Calculated properties

Crystal & Symmetry & System & Theory & Remark & Result \\
\hline
Ag1 Cu1 Hg1 Sn1 Te4 & I-4 & holes & r2SCAN + SOC & The undoped crystal's own electrons and holes change the coefficient by 10 μV/K or more up to 10²⁰ per cm³ at 300 K, up to 10²⁰ at 600 K and up to 10²⁰ at 900 K, and the second set's often at heavier doping and lower temperature too. Those values, of which some even have their sign reversed, hang on the overlap, and on giving electrons and holes the same relaxation time. r2SCAN can close a real gap. HSE06 gives these bands a gap of 0.11 eV & 600 K Seebeck coefficient when doped to 1e+18 carriers per cubic centimeter -26 uV/K; 600 K Seebeck coefficient when doped to 1e+19 carriers per cubic centimeter -20 uV/K; 600 K Seebeck coefficient when doped to 1e+20 carriers per cubic centimeter 36 uV/K; 600 K Seebeck coefficient when doped to 1e+21 carriers per cubic centimeter 66 uV/K \\
Al1 Au1 Te1 & C2/m & - & r2SCAN+rVV10 & - & average phonon frequency of the Au atoms 86 1/cm; average phonon frequency of the Al atoms 282 1/cm; average phonon frequency of the Te atoms 104 1/cm \\